Calculated properties

TiMoAlN in P-6m2
functional: MS-B86bl
E_form: -0.65 eV per atom

Zn2SSe in R3m, -1% biaxial strain in the (0001) plane
functional: r2SCAN
average volume per atom: 20.8 Å³/atom